{"formula": "SiSe", "sg": "Cmc21", "case": "sheet, 2 layers", "xc": "rVV10", "cleavage energy [J/m2]": 0.37}
{"formula": "tantalum selenide (TaSe₂)", "case": "two-dimensional structure", "xc": "r²SCAN", "work function [eV]": 5.55}